Simulation summary

Formula	Space group	Theory	Result
hexagonal MnPd$_{3}$	P6$_{3}$/mmc, No. 194	DFT-r2SCAN	closest Mn–Pd contact distance 2.75 angstrom
Tl3Pr2AcS6	C2/m	r2SCAN+rVV10	mean energy of the filled actinium 5f states measured from the valence band edge -3.23 eV; S 3p electron count per atom (filled states) 4.7; mean energy of the filled sulfur 3p states measured from the valence band edge -2.19 eV
Sr3CaMg4	P4/mmm	DFT-r2SCAN	product of resistivity and electron mean free path along the least favourable axis 15.5 ×10⁻¹⁶ Ω m²
PrICl2	P21/m	r2SCAN+rVV10	valence-band separation E$_{v1}$ − E$_{v2}$ 0.15 eV
Sr2PdAuAs2	P-6m2	DFT-r2SCAN	L* 68; a* value -7; CIE 1976 b* coordinate -3; C* value in CIELAB color space 8
hexagonal Hf$_{4}$ZnInC$_{2}$	P$\bar{6}$m2, No. 187	DFT-r2SCAN	Hf 5d projected DOS at the Fermi level (states/eV per Hf atom) 0.61; Zn 3d projected DOS at the Fermi level (states/eV per Zn atom) 0.016; In 5s projected DOS at the Fermi level (states/eV per In atom) 0.028; In 5p projected DOS at the Fermi level (states/eV per In atom) 0.17; C 2p projected DOS at the Fermi level (states/eV per C atom) 0.086
cubic gadolinium hexaboride	Pm$\bar{3}$m, No. 221	DFT-r2SCAN	L* 50; a* value 3; CIE 1976 b* coordinate -9; C* value in CIELAB color space 9
orthorhombic Sr$_{2}$CaAl$_{2}$Ge$_{2}$	Immm, No. 71	DFT-r2SCAN	product of resistivity and electron mean free path along the least favourable axis 411 ×10⁻¹⁶ Ω m²